compound	symmetry	case	theory	remark	result
GaAs	F-43m	recoiling As atom, bonded to 4 Ga, 144-atom cell at 0 K, kicked along [0.32 -0.48 1], 26° from pointing at a bonded neighbour, on a line that passes 1.1 Å from the Ga atom 2.2 Å ahead	r2SCAN molecular dynamics	not checked against measurements; from the kinematics of one head-on collision with a free atom	minimum H ion energy to give the threshold recoil (for any lasting damage) 313 eV; minimum He ion energy to give the threshold recoil (for any lasting damage) 85.2 eV; minimum B ion energy to give the threshold recoil (for any lasting damage) 37.2 eV; minimum F ion energy to give the threshold recoil (for any lasting damage) 25.4 eV; minimum Ar ion energy to give the threshold recoil (for any lasting damage) 18.1 eV; minimum As ion energy to give the threshold recoil (for any lasting damage) 16.4 eV
amorphous InGaZnO4 (cooled at 270 K/ps)	-	In atom (bonded to 6 O at 2.14 to 2.30 Å), defect-free, quenched sample 7	r2SCAN with semicore states	such values missed their lab check, which had only other elements; a learned potential made the glass	quadrupole coupling C_Q of ¹¹⁵In -157 MHz
amorphous Si3N4 with 4.3 NH2 and 4.3 NH per nm², carrying the product of Ru(chd)(CO)3 → Ru(chd)(CO)2* + CO	-	reaction Ru(chd)(CO)2* + H2 → Ru(chd)(CO)(H2)* + CO (with the co-reactant's H-H bond parted), surface cell area 1.16 nm²	r2SCAN+rVV10	not checked against measurements; a lower path may exist; its edge-sharing tetrahedra may be unusually reactive; one patch of a glass that a learned potential made; the slab has a lower form	activation barrier (from the adsorbed state) 1.80 eV; transition-state energy (relative to the separated reactants) 1.61 eV
magnesium-doped wurtzite ZnO (66.7% of cation sites)	-	(0001)-oriented film at -3% biaxial strain, single Mg32Zn16O48 special quasirandom structure	r2SCAN+rVV10	not checked against measurements	static permittivity perpendicular to c (at fixed strain) 5.97; static permittivity along c (at fixed strain) 6.62
rhodium	Fm-3m, cubic	interstitial F (F_i) diffusion	PBEsol + harmonic transition-state theory on rescaled r2SCAN geometries and vibrations	not checked against measurements; most of the impurity would be trapped at vacancies, so a measured diffusivity would be lower	log10 of the diffusivity in m²/s (100 °C) -19.9; log10 of the diffusivity in m²/s (400 °C) -14.1; log10 of the diffusivity in m²/s (800 °C) -11.3; activation energy of diffusion (Arrhenius slope at 400 °C) 0.97 eV; log10 of the diffusion prefactor D0 in m²/s (400 °C) -6.8
gaseous Te(OEt)2	-	name: diethoxotellurium	ωB97X-D3(BJ)	-	zero-point energy 3.857 eV
amorphous In-Ga-Zn oxide (In:Ga:Zn = 5:1:3)	-	In atom (bonded to 7 O; to 6 O without the defect; 3.91 Å from the defect) at an O vacancy holding one H (charge -1; as H on metal; the missing O was bonded to 3 In and 1 Zn; nearest metals In at 1.7 Å, Zn at 2.1 Å, In at 2.5 Å, In at 2.6 Å and In at 3.4 Å)	LAK on r2SCAN geometries	such values missed their lab check, which had only other elements; a learned potential made the glass; it may ionize in a larger cell; metals trap two of the electrons, and in HSE06 such forms are almost never as stable as charge +1	quadrupole coupling C_Q of ¹¹⁵In 148 MHz
indium gallium oxide (amorphous, 2 In per 1 Ga)	-	O atom (bonded to 2 In and 1 Ga; to 3 In and 1 Ga without the defect; 2.19 Å from the defect) at interstitial H (charge -1; as a hydroxyl; nearest metals Ga at 2.4 Å, In at 2.6 Å, In at 2.6 Å, Ga at 2.8 Å and In at 2.9 Å)	LAK on r2SCAN geometries	such values missed their lab check; a learned potential made the glass; metals trap two of the electrons, and in HSE06 such forms are almost never as stable as charge +1	quadrupole coupling C_Q of ¹⁷O 4.02 MHz